Calculations on TiCu2Au2 (space group C2/m) with DFT-r2SCAN yield an average interband dielectric loss factor ε″ over the 800–2500 nm band of 31.
Calculations on YNiBC (space group P4/nmm) with DFT-r2SCAN yield an average interband dielectric loss factor ε″ over the 800–2500 nm band of 19.